{"formula": "Cs₂GaVCl₆", "sg": "Fm3̄m, No. 225", "xc": "r2SCAN+U+rVV10", "V/N [Å3/atom]": 28.5}
{"formula": "BaCrSn₂Cl₈", "sg": "P1̄, No. 2", "xc": "r2SCAN+U+rVV10", "V/N [Å3/atom]": 29.2}
{"formula": "YbOsO₃", "sg": "Cmcm, No. 63", "xc": "DFT-r2SCAN", "V/N [Å3/atom]": 11.3}
{"formula": "TaPd₂Pt₅", "sg": "I4/mmm, No. 139", "xc": "DFT-r2SCAN", "V/N [Å3/atom]": 15.4}